DFT results

According to HSE06//r2SCAN+rVV10, the removal of one surface atom as InCl3(g) on clean InP(110) surface after uptake of 16.3 Cl atoms/nm² (A = 1.47 nm² per surface cell) (remark: not checked against measurements; a rebuilt layer, which a real surface needn't reach; an upper bound) has a removal energy at the easiest site found, with any ligands taken from the surface of 0.75 eV. At the rev-vdW-DF2//r2SCAN+rVV10 level, the removal of one surface atom as HfCl4(g) on initially clean amorphous HfO2 with 5.0 O atoms per nm² each replaced by 2 Cl (A = 1.20 nm² per surface cell) (remark: not checked against measurements; a rebuilt layer, which a real surface needn't reach; an upper bound; one patch of a glass that a learned potential made) shows a removal energy at the easiest site found, with any ligands taken from the surface of 1.56 eV. At the r2SCAN+rVV10 level, the removal of one surface atom as InCl3(g) on OH-covered am-InGaZnO4 in a rearranged geometry, with 6.9 × 10¹⁴ OH/cm² replaced by Cl (A = 1.16 nm² per surface cell) (remark: not checked against measurements; a rebuilt layer, which a real surface needn't reach; an upper bound; one patch of a glass that a learned potential made) shows a removal energy at the easiest site found, with any ligands taken from the surface of 3.88 eV. At the RPBE//r2SCAN+rVV10 level, the removal of one surface atom as CuBr2(g) on Cu(100) + 15.8 Br/nm² (adsorbed on the bare surface) (A = 1.01 nm² per surface cell) (remark: not checked against measurements; a rebuilt layer, which a real surface needn't reach; an upper bound) shows a removal energy at the easiest site found, with any ligands taken from the surface of 0.67 eV. According to rev-vdW-DF2//r2SCAN+rVV10, the removal of one surface atom as SiF2(g) on Si(100)(2×1)-Cl (one Cl atop each dimer atom) with 1.7 F per nm² substituted for Cl (A = 1.18 nm² per surface cell) (remark: not checked against measurements; an upper bound) has a removal energy at the easiest site found, with any ligands taken from the surface of 4.32 eV. According to rev-vdW-DF2//r2SCAN+rVV10, the removal of one surface atom as Al(g) on Al(110) + 17.8 H/nm² (adsorbed on the bare surface) (A = 0.90 nm² per surface cell) (remark: not checked against measurements; a rebuilt layer, which a real surface needn't reach; an upper bound) has a removal energy at the easiest site found, with any ligands taken from the surface of 3.69 eV. According to rev-vdW-DF2//r2SCAN+rVV10, the removal of one surface atom as Ag(g) on Ag(100) + 3.0 Br/nm² (adsorbed on the bare surface) (A = 1.33 nm² per surface cell) (remark: not checked against measurements; an upper bound) has a removal energy at the easiest site found, with any ligands taken from the surface of 3.09 eV. At the r2SCAN+rVV10 level, the removal of one surface atom as GaCl3(g) on reconstructed clean β-Ga2O3(010) surface after replacement of 5.1 O atoms per nm² with 2 Cl each (A = 1.37 nm² per surface cell) (remark: not checked against measurements; a rebuilt layer, which a real surface needn't reach; an upper bound) shows a removal energy at the easiest site found, with any ligands taken from the surface of 2.29 eV.